Calculated properties

Formula	Space group	System	Theory	Remark	Result
trifluoroacetylacetone (enol) adsorbed on bare monoclinic HfO2(-111)	-	coverage 0.76 per nm², intact	RPBE-D3//r²SCAN+rVV10	not checked against measurements; at best metastable, as a reacted form is lower in r2SCAN+rVV10	adsorption energy (negative if bound) -1.33 eV
Sb substituted at the Ta position in non-crystalline Ta₃₉Al₁₄N₄₇	-	mean over sites	RPBE on r²SCAN geometries	not checked against measurements; a learned potential made the glass; some hops don't start from their lowest state; some hops differ from the host atom's; sites were chosen for an easy hop of the host's atom	binding energy to a neighbouring Ta vacancy (positive if they attract) -0.23 eV; activation energy of the vacancy hop relative to Ta's own (barrier difference less binding) -0.30 eV
a-InGaO (In:Ga = 2:1)	-	In atom (bonded to 6 O at 2.04 to 2.53 Å), defect-free, quenched sample 6	LAK on r²SCAN geometries	such values missed their lab check, which had only other elements; a learned potential made the glass	quadrupole coupling C_Q of ¹¹⁵In 432 MHz
amorphous Ga-Zn oxide (Ga:Zn = 1:1)	-	O atom (neighbours Ga at 1.84 Å (which has 4 O), Ga at 1.96 Å (5 O), Zn at 2.02 Å (4 O); 1.92 Å from the defect) at an O vacancy (charge +2; the missing O was bonded to 2 Ga and 1 Zn; nearest metals Ga at 1.9 Å, Ga at 2.0 Å, Zn at 2.2 Å, Zn at 3.1 Å and Ga at 3.2 Å), 1 eV broadening, energy scale calibrated to ZnO's measured peak	r²SCAN with a full core hole	not checked against measurements; a learned potential made the glass	peak cross-section of the O K-edge absorption (1st of 2 peaks) 1.04 Mb; peak cross-section of the O K-edge absorption (2nd of 2 peaks) 0.44 Mb
a shorted capacitor of polar (Pca21) Hf0.5Zr0.5O2 (001) between Mo(110) electrodes	-	8 cation planes thick, ordered alloy, bcc Mo strained to fit the film, abrupt single-domain model, polarization counted from cubic fluorite, with Al in place of the metal of the electrode's first plane at its top interface, polarized toward the top interface	TASK on r²SCAN+rVV10 geometries	not checked against measurements	shift of the top interface's electron barrier from the unmodified interface's -1.11 eV
an O vacancy with 2 N in place of 2 O beside it near the interface of Al2O3 on Si(001)	-	0.2 Å into the amorphous Al2O3 from interface 1, the upper (001) face of Si against Al2O3	HSE06	one site in one model; its rebonding leaves an atom further out short of a bond	net spin moment (charge state +1) 1 μB; largest Hirshfeld spin of one atom, on Si (charge state +1) 0.50 μB
TiO₂:B,F (rutile, 1 B_Ti + 1 F_O in 16 f.u.)	-	lowest arrangement found, stress-free, space group P1, the ideal rutile cell's axes a ≤ b	PBEsol on r²SCAN+rVV10 geometries	this method missed its lab check; the rutile cell can't hold a distortion that may lower it	optical permittivity along a 6.70; optical permittivity along b 6.74; optical permittivity along c 7.96
amorphous In2O3	-	In atom (bonded to 6 O; 3.88 Å from the defect) at interstitial H (charge +1; as a hydroxyl; nearest metals In at 2.4 Å, In at 2.4 Å, In at 2.5 Å, In at 2.7 Å and In at 3.5 Å)	r2SCAN	such values missed their lab check, which had only other elements; a learned potential made the glass; the structure isn't a minimum in HSE06; the sign means little, as η is near 1	quadrupole coupling C_Q of ¹¹⁵In -150 MHz; field-gradient asymmetry η 0.99
ZrO2	Pca21	Zn on Zr's site	G0W0@r²SCAN + r²SCAN relaxation energies	the host's gap may be too narrow; the carriers probably lie mostly on the host's atoms; not converged with the cell's size; not checked against measurements	transition level above valence band (0/-2) 1.24 eV
the aqueous cleavage of the Ta-O bond of TaO(OH)2-OTaO(OH)2 (a cluster model of Ta2O5) by acid hydrolysis with H3O⁺	-	4 further explicit waters, etchant at 1 mol/L, hydrolysis	ωB97M-V/SMD//B3LYP-D4	this method missed its lab check; includes the metal's uptake of water; the metal may hold too few waters; forms with a further bridge, which can be much lower, were left out	Gibbs energy of the reactant complex relative to the separated reactants (25 °C) -117.3 kJ/mol; Gibbs energy of the transition state relative to the separated reactants (Ta-O breaks, 25 °C) -52.7 kJ/mol; Gibbs energy of the product complex relative to the separated reactants (25 °C) -78.7 kJ/mol
amorphous-phase Ru₃₆Mo₅₄N₁₀	-	melt-quenched	PBEsol	a learned potential made the glass	density of states at the Fermi level 0.81 states/(eV atom)
amorphous In-Zn oxide (In:Zn = 1:2)	-	Zn atom (bonded to 4 O; 3.95 Å from the defect) at an O vacancy with one H 4.2 Å away (charge -1; as H on metal; the missing O was bonded to 2 In and 2 Zn; the metals nearest to the vacant site are In at 1.6 Å, Zn at 2.0 Å, Zn at 2.5 Å, In at 3.1 Å and Zn at 3.3 Å)	HSE06 on r²SCAN geometries	such values missed their lab check; a learned potential made the glass; it may ionize in a larger cell; metals trap two of the electrons, and in HSE06 such forms are almost never as stable as charge +1	quadrupole coupling C_Q of ⁶⁷Zn 20.1 MHz
tetragonal Os₂Al₃	I4/mmm, #139	-	r2SCAN	not checked against measurements	bulk ballistic conductance per area at 300 K (along [010]) 0.534 ×10¹⁵ S/m²
Ir(111), with a quarter layer of O in fcc hollows (2×2)	-	surface Ir atom (bonded to 9 Ir, and to 2 C of the adsorbate; 1.0 Å below the adsorbate-free surface's top heavy atom) beside intact adsorbed CpH, coverage 0.98 per nm²	r²SCAN+rVV10	a bond of the surface opens	shortest bond length Ir-Ir 2.70 Å; longest bond length Ir-Ir 2.90 Å; shortest bond length Ir-C (to the adsorbate) 2.20 Å; longest bond length Ir-C (to the adsorbate) 2.25 Å
wurtzite GaN	P63mc	As on N's site next to As on N's site, net spin 1 μB at charge +1 and 0 μB at charge 0	HISS	such barriers missed their lab check, and real ones can be far lower	classical capture barrier from the configuration-coordinate curves (electron capture at charge +1) 1.00 eV; Marcus capture barrier (electron capture at charge +1) 1.44 eV; classical capture barrier from the configuration-coordinate curves (hole capture at charge 0) 0.49 eV; Marcus capture barrier (hole capture at charge 0) 0.29 eV
an N dangling bond (backed by three Ga) near the interface of Al2O3 on GaN(0001)	-	1.1 Å into the GaN from interface 2, the N face, (000-1), of GaN against Al2O3, total charge 0, reaction: N• + H2 → N-H + H	r²SCAN+rVV10	one path at one site in one model; not checked against measurements	reaction energy from separated reactants to separated products -0.17 eV
rutile SnO2	P42/mnm	Sb on Sn's site next to a vacancy of Sn, charge -2, spin 1/2, about C1 symmetry, nucleus: Sn with 6 O at 2.02 to 2.08 Å, 2.06 Å from the atom with the most spin	HSE06	not fully relaxed; the isotropic part lacks core polarization	principal ¹¹⁹Sn hyperfine value (smallest in size) 237 MHz; principal ¹¹⁹Sn hyperfine value (middle in size) 245 MHz; principal ¹¹⁹Sn hyperfine value (largest in size) 257 MHz
non-crystalline In–Ga–Zn oxide with [In]:[Ga]:[Zn] = 3:2:1	-	O atom (bonded to 1 In and 2 Ga; to 2 In and 2 Ga without the defect; 2.32 Å from the defect) at an O vacancy holding two H (charge 0; as two H on metals; the missing O was bonded to 2 In, 1 Ga and 1 Zn; nearest metals Zn at 1.7 Å, Ga at 2.0 Å, In at 2.8 Å, In at 2.8 Å and In at 3.2 Å)	r2SCAN	such values missed their lab check; a learned potential made the glass; includes a lasting rearrangement of the glass	quadrupole coupling C_Q of ¹⁷O 3.89 MHz; field-gradient asymmetry η 0.85
sphalerite-structure Al₀.₇₅Sc₀.₂₅N:(Mg,Ti) with 8.33 at.% Mg and 8.33 at.% Ti relative to all cations	-	stress-free, one quasi-random Al28Sc12Ti4Mg4N48 cell	PBEsol	not checked against measurements	lattice constant a 4.538 Å
low quartz (SiO₂)	-	P-B pair (P(Si)–B(Si)), net spin 1 μB at charge -1 and 0 μB at charge -2, in a metastable form at charge -2	HISS	one charge is never the lowest (negative U); the pair isn't bound at some charges; such values missed their lab check	relaxation energy (charge -1, from the geometry of charge -2) 2.50 eV; Huang Rhys factor (charge -1, from the geometry of charge -2) 52; effective phonon energy (charge -1, along the -1/-2 configuration coordinate) 44 meV; relaxation energy (charge -2, from the geometry of charge -1) 2.51 eV; Huang Rhys factor (charge -2, from the geometry of charge -1) 81; effective phonon energy (charge -2, along the -1/-2 configuration coordinate) 28 meV
β-Si₃N₄ (0001) facet functionalized with OH at 6.0/nm² and NH at 6.0/nm²	-	C atom (in C12H33HfN4; bonded to 3 H and N; C-N 1.45 Å; one of 3 alike) of reacted Hf(NEtMe)4 (turned into C12H33HfN4 (with H from the slab, on O)), coverage 0.67 per nm²	HSE06 ΔSCF on r²SCAN+rVV10 geometries	not checked against measurements; the surface is metastable, as it has a lower form; other products may be lower	core-level C 1s binding-energy shift (relative to C bonded to 3 H and N in gaseous Hf(NEtMe)4, a mean over 4 such atoms) 0.11 eV
a-GaZnO (Ga:Zn = 1:2)	-	O atom (bonded to 1 Ga and 4 Zn; to 4 Zn without the defect; 3.32 Å from the defect) at an O vacancy (charge 0; the missing O was bonded to 4 Zn; nearest metals Zn at 1.5 Å, Zn at 1.6 Å, Zn at 1.9 Å, Zn at 2.2 Å and Zn at 3.1 Å)	LAK on r²SCAN geometries	such values missed their lab check; a learned potential made the glass; the sign means little, as η is near 1	quadrupole coupling C_Q of ¹⁷O -1.17 MHz
Si0.5Ge0.5(100), with OH on each dimer's Si and H on its Ge, on alternate sides of the row	-	surface O atom (bonded to H and Si, and to B of the adsorbate; level with the adsorbate-free surface's top heavy atom) beside intact adsorbed BCl3, coverage 0.82 per nm²	r²SCAN ΔSCF on r²SCAN+rVV10 geometries	its lab check passed, but had no case like this; one random arrangement of the alloy	core-level O 1s binding energy (from the vacuum level of the adsorbate-free surface, calibrated to one measured line) 538.72 eV
pristine W(110) slab	-	gain peak (mostly the C-H stretch of CH3 bonded to N; the lower in wavenumber of 2 such) in the infrared difference spectrum (after less before, reacting groups only, field normal to the surface, 20 cm-1 line width) of the step SiMe3(NMe2) → SiMe3* + NMe2*, 1.1 nm² cell	r²SCAN+rVV10	not checked against measurements; the product may have lower forms	infrared intensity gained (per cell, as that of one line of the same height) 3.6 km/mol